formula; space group; theory; calculated band gap [eV]
LiCu3Bi8Te2; No. 156; r2SCAN+rVV10; 0.00